Calculated properties

Crystal; Case; Method; Remark; Ga 2p ΔBE (initial state, defective minus perfect crystal, 2-atom average at 3.1 Å from the defect center) [eV]; Ga 2p ΔBE (initial state, defective minus perfect crystal, 2-atom average at 3.2 Å from the defect center) [eV]; Initial-state Ga 2p ΔBE referenced to the defect-free host (1 atom, distance to defect center 3.4 Å, algebraic minimum over 2 nonequivalent sites at that distance) [eV]; Initial-state ΔEB(Ga 2p) w.r.t. perfect crystal (avg. of 3 atoms at r = 3.4 Å from defect center, higher-valued of 2 site types at this r) [eV]
monoclinic Ga₂O₃; antimony-for-gallium substitution (SbGa), q = +2, 6-fold coordinated Ga site, host Ga–O bond lengths 1.94–2.07 Å; r2SCAN; such values missed their lab check, which had only other elements; 0.94; 0.91; 0.73; 0.84